{"formula": "reaction Ru(tmm)(CO)3* → Ru(CH2C(CH)CH2)(CO)3* + H* on Ru(0001) precovered with 10.1 H per nm²", "case": "1.59 nm² cell, tmm: trimethylenemethane", "xc": "harmonic transition-state theory on optB88-vdW//rev-vdW-DF2", "remark": "the same calculation in rev-vdW-DF2 missed its lab check on clean surfaces' barriers; an adsorbed state may be short-lived; the search may have missed a lower arrangement of the layer; may be too fast, as any rise to the separated fragments isn't counted", "log10 of the forward rate constant in s⁻¹ at 200 °C": 11.5, "log10 of the forward rate constant in s⁻¹ at 300 °C": 11.8, "log10 of the forward rate constant in s⁻¹ at 400 °C": 12.1}
{"formula": "the reaction SiH2N(CH3)2* → SiHN(CH3)2* + H* on Mo(110)", "xc": "harmonic transition-state theory on optB88-vdW//rev-vdW-DF2", "remark": "the same calculation in rev-vdW-DF2 missed its lab check on barriers", "log10 of the forward rate constant in s⁻¹ at 200 °C": 11.6, "log10 of the forward rate constant in s⁻¹ at 300 °C": 12.0, "log10 of the forward rate constant in s⁻¹ at 400 °C": 12.2, "log10 of the site-normalized backward rate constant in s⁻¹ at unit coverages, 300 °C": 7.8}
{"formula": "reaction SiCH3* → CH3* + Si* on Si-terminated tetragonal WSi2(112)", "xc": "harmonic transition-state theory on rev-vdW-DF2", "remark": "this method missed its lab check on barriers", "log10 of the forward rate constant in s⁻¹ at 200 °C": 1.8, "log10 of the forward rate constant in s⁻¹ at 300 °C": 3.7, "log10 of the forward rate constant in s⁻¹ at 400 °C": 5.1, "log10 of the site-normalized backward rate constant in s⁻¹ at unit coverages, 300 °C": -0.4}
{"formula": "reaction MoO2Cl2* + SiH3* → MoO2Cl* + SiH3Cl* on Si-terminated hexagonal MoSi2(10-11)", "xc": "harmonic transition-state theory on optB88-vdW//rev-vdW-DF2", "remark": "the same calculation in rev-vdW-DF2 missed its lab check on barriers; further bonds break past the saddle", "base-10 logarithm of the per-site forward rate constant in s⁻¹ at 200 °C and unit coverages": 3.8, "base-10 logarithm of the per-site forward rate constant in s⁻¹ at 300 °C and unit coverages": 5.3, "base-10 logarithm of the per-site forward rate constant in s⁻¹ at 400 °C and unit coverages": 6.4, "log10 of the site-normalized backward rate constant in s⁻¹ at unit coverages, 300 °C": 7.0}